NaF (Cmme) by r2SCAN, on the structure from r2SCAN+rVV10, of the electrons alone, at long wavelengths -> r2SCAN refractive index 1.306, Δn (r2SCAN) 0.007 [experiment: NaF (Fm-3m): refractive index = 1.3319 (at 405 nm)]
osarsite (OsAsS) by r2SCAN, on the structure from r2SCAN, of the electrons alone -> r2SCAN refractive index 3.976, Δn (r2SCAN) 0.194